Crystal & Symmetry & Case & Functional & Remark & Result & experiment \\
\hline
Ga2O3 (gallium(III) oxide) & Pbcn & - & DFT-HSE06 & - & calculated energy band gap 4.33 eV & Ga2O3 (C2/m): band gap 4.85 eV (300 K) \\
In2S3 (indium(III) sulfide) & Imm2 & uniaxial strain ε = +1% along [100] & PBEsol+D3(BJ) & - & energy relative to the unstrained structure 0.364 meV atom⁻¹; tension-positive uniaxial stress 0.608 GPa & - \\
Cd5MgSSe5 & R3 & - & DFT-PBEsol & without LO-TO splitting & highest phonon wavenumber at q = 0 (without LO–TO splitting) 281 cm-1 & - \\
cubic antiperovskite Ca3GeO & Pm-3m & - & DFT-PBEsol & - & softest optical mode frequency at q = 0 (negative if unstable) 112.0 cm-1 & - \\
Sr2MgH6 & P-3m1 & - & PBEsol+D3(BJ) & - & calculated energy band gap 2.49 eV & - \\
tetragonal ZrOS & P4/nmm & - & WC & - & calculated energy band gap 0.73 eV & - \\
AlB4N5 & I-4m2 & at 7.5 GPa & PET-MAD-S 1.6 (machine-learned potential) & - & atomic volume 6.5 Å^3/atom & - \\
ordered Zn0.6Hg0.4Te & R3m & - & N12 & - & atomic volume 31.0 Å^3/atom & - \\
Mg4ZnO5 & I4/mmm & at 6 GPa & DFT-HSE06 & - & calculated minimum vertical band gap 5.797 eV & - \\
In2GaAlSbP3 & P1 & - & DFT-PBEsol & - & Vickers hardness (empirical model) 5.298 GPa; longitudinal wave velocity of the polycrystalline aggregate 4.993 km/s; shear sound speed (polycrystalline) 2.772 km/s; elastic Debye temperature θ_D 316.1 K & - \\
Ag2TlBiCl6 & R3 & (0001)-plane biaxial strain: +2% & vdW-DF3-opt1 & - & atomic volume 27.2 Å^3/atom & - \\
YNaO2 & R-3m & at the lattice parameters of YCuO2 & SCAN+rVV10 & - & calculated minimum vertical band gap 2.275 eV & - \\
PtAu2Al & I-4m2 & - & DFT-r2SCAN & - & atomic volume 16.0 Å^3/atom & - \\
MgBeSn2P2As2 & P1 & (001)-plane biaxial strain: +3% & DFT-HSE06 & without LO-TO splitting & highest phonon wavenumber at q = 0 (without LO–TO splitting) 496 cm-1 & - \\
In2AlN3 & P3m1 & under 5 GPa & DFT-r2SCAN & - & volume change -2.955 % & - \\
InCu & P63/mmc & under 20 GPa & SOGGA & without LO-TO splitting & highest phonon wavenumber at q = 0 (without LO–TO splitting) 338 cm-1 & - \\